First-principles data

Within r2SCAN+rVV10, the band of the antisymmetric deformation of CH3 bonded to Si (6 modes per cell) at the reacting site after the step Si-H* + SiMe3(NMe2) → Si-SiMe3* + HNMe2 on Si(100)-(2×1), with one H on each dimer atom (1.2 nm² cell) (remark: the product may have lower forms) is found to have an ω_harm (lowest mode of the band) of 1425 cm^-1 and a ν̃_harm of the band's highest-wavenumber component of 1448 cm^-1.

Within r2SCAN+rVV10, the band of the umbrella of CH3 bonded to N (2 modes per cell) at the reacting site after the step O-H* + O-Hf(C5H5)(NMe2)2* → (O)2Hf(C5H5)(NMe2)* + HNMe2 (earlier: HfCp(NMe2)3 binds at O-H and loses NMe2 as HNMe2) on a-SiO2 (4.1 OH/nm²) (A_cell = 1.5 nm²) (remark: such values missed their lab check in r2SCAN+rVV10; one small patch, and a learned potential made the glass; the product may have lower forms) is found to have an ω_harm (lowest mode of the band) of 1432 cm^-1 and a ν̃_harm of the band's highest-wavenumber component of 1455 cm^-1.